DFT results

According to r²SCAN+rVV10//rev-vdW-DF2, *CH₃NCH₂ → *CH₃NCH + *H over Mo(111) (remark: not checked against measurements) has a reaction energy for separately adsorbed reactants and products of -0.21 eV. At the r²SCAN+rVV10//rev-vdW-DF2 level, the reaction SiF2I* → SiFI* + F* on Si-terminated C49-TiSi2(021) (axes a < c < b) (remark: not checked against measurements; a pose with a barely broken bond is lower) shows a reaction energy for separately adsorbed reactants and products of -0.12 eV. At the r²SCAN+rVV10 level, the reaction HfCp(NMe2)3 → C11H22HfN3* + H* (by C-H scission; HfCp(NMe2)3 = (cyclopentadienyl)tris(dimethylamido)hafnium) at a full inhibitor layer of acetic acid (bound by AcOH → C2H3O2* + ½ H2; 6.7 per nm²) on clean Cu(111) surface (1.48 nm² cell) (remark: not checked against measurements; a product has no bond to the surface, and might desorb; the inhibitors move aside, over an unknown barrier) shows an energy change of reaction from isolated reactants to adsorbed products of 0.78 eV. At the rev-vdW-DF2 level, the dissociation of Ta((CH₃)₃CNH₂)(NH)* into Ta(NH)* and (CH₃)₃CNH₂* on N-terminated ε-TaN(10-11) (remark: this method puts whole depositions too far uphill) shows a reaction energy for separately adsorbed reactants and products of -0.22 eV. At the RPBE//r²SCAN+rVV10 level, the reaction H* + H* → H2(g) (recombinative desorption) at the two atoms of one dimer (Ge-H and Ge-H) on H-passivated Si₀.₅Ge₀.₅(001)-(2×1) strained to the Si lattice constant (−2.0%) (2.36 nm² cell) (remark: not checked against measurements; one random arrangement of the alloy; other bonds change too; the surface rearranged as it relaxed) shows a ΔE_rxn (separated products) of 0.87 eV, an energy change of reaction up to the adsorbed products of 0.91 eV and an energy needed to release the adsorbed product into the gas phase of -0.03 eV. At the r²SCAN+rVV10 level, the reaction GeH2(g) → GeH2* (addition to dangling bonds; the Ge atom bridges the two sites) at the two atoms of the upper terrace's last dimer (bare Si and bare Si) on clean Si(001)-(2×1) surface with rebonded SB step edges (4.73 nm² cell) (remark: not checked against measurements; the steps were kept buckled, though a level form with spins is lower in some methods) shows a ΔE_rxn from the separated reactants to the product, at the most favourable site found of -3.11 eV. At the RPBE//r²SCAN+rVV10 level, the reaction BuSH → SBu* + H* (by S-H scission; BuSH = butanethiol) on clean Ru(10-10) surface (0.92 nm² cell) (remark: not checked against measurements; its electronic state is in doubt; r2SCAN+rVV10's magnetism here may be an artefact) shows an energy change of reaction from isolated reactants to adsorbed products of -1.56 eV. At the rev-vdW-DF2 level, the reaction N2H4* + F* → NH2NH* + HF* on W(110) (remark: not checked against measurements) shows a reaction energy for separately adsorbed reactants and products of 0.28 eV. According to rev-vdW-DF2//r²SCAN+rVV10, the reaction [C5H13O2Si]* + Ru(PhEt)(Et-chd) → [C5H13O2Si]Ru(PhEt)* + Et-chd (Ru(PhEt)(Et-chd) = (1-ethyl-1,4-cyclohexadiene)(ethylbenzene)ruthenium) at a full inhibitor layer of trimethoxy(propyl)silane (bound by Si(nPr)(OMe)3 + H* → SiC5H13O2* + CH4O; 2.8 per nm²), less one molecule per cell, on OH-terminated amorphous SiO₂ (4.1 OH nm⁻²) (1.45 nm² cell) (remark: not checked against measurements; one patch of a glass that a learned potential made; the separated products may be too high; the slab has a lower form) has a ΔE, separated reactants → separated products of 2.36 eV. According to HSE06-D3(BJ)//r²SCAN+rVV10, the reaction O-[C3H9Si]* + MoCl5 → O-MoCl4* + [C3H9Si]Cl at a full inhibitor layer of (dimethylamino)trimethylsilane (bound by SiMe3(NMe2) + H* → SiC3H9* + C2H7N; 2.0 per nm²) on β-Si₃N₄(0001) with 6.0 × 10¹⁴ cm⁻² OH and 6.0 × 10¹⁴ cm⁻² NH (1.50 nm² cell) (remark: not checked against measurements; the separated products may be too high; the slab has a lower form) has a ΔE, separated reactants → separated products of 0.18 eV. According to r²SCAN+rVV10//rev-vdW-DF2, CHNH₂* → NH₂* + CH* on Ni/Si-terminated NiSi(111) (remark: not checked against measurements) has a reaction energy for separately adsorbed reactants and products of -0.59 eV. At the optB88-vdW//r²SCAN+rVV10 level, the reaction O-H* + Mo(NMe2)4 → O-Mo(NMe2)3* + HNMe2 (Mo(NMe2)4 = tetrakis(dimethylamido)molybdenum) on amorphous MoO3 with 4.1 OH per nm² (a model of molybdenum's native oxide) (1.46 nm² cell) (remark: not checked against measurements; its electronic state is in doubt; one patch of a glass that a learned potential made) shows a ΔE, separated reactants → separated products of -2.91 eV. According to rev-vdW-DF2, the reaction CH3Cl* → CH3* + Cl* on Ir(111) (remark: not checked against measurements) has a reaction energy for separately adsorbed reactants and products of -0.98 eV. According to optB88-vdW//r²SCAN+rVV10, the reaction MoOCl4 → MoOCl3* + Cl* at a full inhibitor layer of acetylacetone (enol) (bound by Hacac → C5H7O2* + ½ H2; 3.4 per nm²) on bare TiN(100) (1.78 nm² cell) (remark: not checked against measurements; a product has no bond to the surface, and might desorb; its electronic state is in doubt) has an energy change of reaction from isolated reactants to adsorbed products of -1.99 eV. At the RPBE//rev-vdW-DF2 level, *CH₃C(CH₂)N → *CH₃C(CH)N + *H over Co(0001) (remark: not checked against measurements) shows a reaction energy for separately adsorbed reactants and products of 0.08 eV. According to HSE06-D3(BJ)//r²SCAN+rVV10, the reaction O-Hf(NMe2)3* → O-HfH(NMe2)2* + MeN=CH2 (β-hydride elimination; following O-H* + Hf(NMe2)4 → O-Hf(NMe2)3* + HNMe2; the grafted Hf is bonded to two O of the surface) on hydroxylated monoclinic HfO₂(-111) with 2.3 terminal and 2.3 bridging OH/nm² (1.31 nm² cell) (remark: not checked against measurements) has a ΔE_rxn (separated products) of 2.53 eV, a reaction energy to infinitely separated products (best site among those sampled) of 2.38 eV, an energy change of reaction up to the adsorbed products of 1.76 eV and an energy needed to release the adsorbed product into the gas phase of 0.76 eV. According to HSE06-D3(BJ)//r²SCAN+rVV10, the reaction O-H* + HfCl4 → O-HfCl3* + HCl on OH-terminated amorphous Ta₂O₅ (4.7 OH nm⁻²) (1.27 nm² cell) (remark: not checked against measurements; one patch of a glass that a learned potential made; the slab has a lower form) has an energy change of reaction from isolated reactants to adsorbed products of -2.03 eV. According to PBE0-D3(BJ) on r²SCAN+rVV10 geometries, the reaction Ge-O + HF → Ge-F + H-O of one molecule with one Ge-O bond in GeO₂ with an amorphous structure (mean over 3 typical bonds) (remark: the same calculation in r2SCAN+rVV10 missed its lab check on reaction energies; a learned potential made the glass; at some sites the attacked bond doesn't fully break) has an energy change on reaction, starting from the free gas and the gas-free glass (negative when favoured) of 0.07 eV. According to r²SCAN+rVV10, the reaction 2 Bi (top layer) → Bi2(g) + a dimer vacancy (desorption of a group V dimer) at the two atoms of one dimer (bare Bi and bare Bi) on clean Si(001)-(2×1) (2.36 nm² cell) (remark: not checked against measurements; its electronic state is in doubt) has a ΔE_rxn (separated products) of 5.56 eV. At the RPBE//rev-vdW-DF2 level, conversion of the ring species cyclo[CCHCHCHCH]* to cyclo[CCCHCHCH]* with release of H* onto Al/Co-terminated CoAl(110) (remark: not checked against measurements) shows a reaction energy for separately adsorbed reactants and products of -0.54 eV. According to RPBE//rev-vdW-DF2, surface decomposition of SiBrI₂* to SiBrI* + I* on the Si termination of tetragonal-phase WSi₂(112) (remark: not checked against measurements) has a reaction energy for separately adsorbed reactants and products of -0.68 eV. According to optB88-vdW//rev-vdW-DF2, the reaction Al(dmap)Cl2* → AlCl2* + dmap* on Al/Ni-terminated NiAl(110) (dmap: 1-dimethylamino-2-propoxide) (remark: this method puts whole depositions too far uphill; an adsorbate has partly split) has a reaction energy for separately adsorbed reactants and products of 0.85 eV. According to RPBE//rev-vdW-DF2, the surface reaction Al(CH₃CH(CH₂)CH₃)2Cl(ads) → Al(CH₃CH(CH₂)CH₃)Cl(ads) + CH₃CH(CH₂)CH₃(ads) on Al₃Ti(110) with Al termination (remark: this method puts whole depositions too far uphill) has a reaction energy for separately adsorbed reactants and products of -0.48 eV. According to RPBE//rev-vdW-DF2, the reaction Al(CH3)3* + RuCl4* → Al(CH3)3Cl* + RuCl3* on Al-terminated RuAl(100) (remark: this method puts whole depositions too far uphill; an adsorbate has partly split; a bond is so stretched that an adsorbate may be little more than its pieces) has a reaction energy for separately adsorbed reactants and products of -0.17 eV. At the r²SCAN on r²SCAN+rVV10 geometries level, the reaction Si-C + H2O → Si-OH + H-C of one molecule with one Si-C bond in hydrogenated amorphous silicon carbonitride (a-SiCN:H, 21 at.% H, Si₄₆N₃₂C₂₆H₂₈ cell) (at one 1.9 Å bond picked as typical, with the attacked Si bonded to 2 N and 2 C, and the leaving C to 2 H and 2 Si at angles of 107°, 110° and 112° to the bond) (remark: the same calculation in r2SCAN+rVV10 missed its lab check on reaction energies; the glass is a bond-switching model; this glass's gap and easiest reactions may be those of defects) shows an energy change on reaction, starting from the free gas and the gas-free glass (negative when favoured) of -0.44 eV. According to RPBE//rev-vdW-DF2, the reaction HCl* → Cl* + H* on Si-terminated CoSi2(111) precovered with 8.1 Cl per nm² (1.12 nm² cell) (remark: not checked against measurements; the surface itself rearranges) has a reaction energy for separately adsorbed reactants and products of 1.31 eV. According to RPBE//r²SCAN+rVV10, the reaction BH2* → BH* + H* (decomposition of an adsorbed fragment; the group's H moves to a surface Ge atom that is three or more bonds from its site, and its B atom bonds to a surface Ge atom that is bonded to its site) at the two atoms of one dimer (Ge-BH2 and Ge-H) on otherwise clean Ge(001)-2×1 with in-plane strain ε∥ = +1.5% (2.64 nm² cell) (remark: not checked against measurements; the surface rearranged as it relaxed) has a reaction energy ΔE of 0.63 eV and an E_rxn to the product, at the best site located of 0.24 eV. According to optB88-vdW//rev-vdW-DF2, the step in which adsorbed Al(CH₃)₂Cl₂ and adsorbed TaCl₄ react to give adsorbed Ta(CH₃)Cl₄ and adsorbed Al(CH₃)Cl₂ on Al-terminated Al₃Ta(110) (remark: this method puts whole depositions too far uphill; the program warned about an electronic state) has a reaction energy for separately adsorbed reactants and products of 0.48 eV. According to RPBE//rev-vdW-DF2, the reaction cyclo[CH2CH2CH2CHCH]* → cyclo[CH2CH2CHCHCH]* + H* on Si-terminated hexagonal MoSi2(10-11) (remark: not checked against measurements) has a reaction energy for separately adsorbed reactants and products of 0.94 eV. According to r²SCAN+rVV10//rev-vdW-DF2, CH₂OH* → CH₂* + OH* over the Si-terminated (011) facet of RhSi (MnP-type structure, b < a < c) (remark: not checked against measurements) has a reaction energy for separately adsorbed reactants and products of -1.32 eV. According to r²SCAN+rVV10//rev-vdW-DF2, the reaction Ru(tmm)* → Ru* + tmm* on Ru/Si-terminated CsCl-type RuSi(110) (tmm: trimethylenemethane) (remark: this method puts whole depositions too far uphill) has a reaction energy for separately adsorbed reactants and products of 0.77 eV. At the r²SCAN+rVV10//rev-vdW-DF2 level, bond scission in MoO(NH)Cl₄* to give MoOCl₄* and NH* on a β-Mo₂N(001) slab terminated by Mo and N atoms (remark: this method puts whole depositions too far uphill) shows a reaction energy for separately adsorbed reactants and products of -2.16 eV.